We ran r²SCAN on O at infinite dilution in CeYN2 (#166) and found that its ΔH_sol(O on N site) is -6.51 eV, its N-site substitutional solution enthalpy of O at solute saturation is -0.02 eV and its relaxation volume of O on the N site is -0.3 Å³.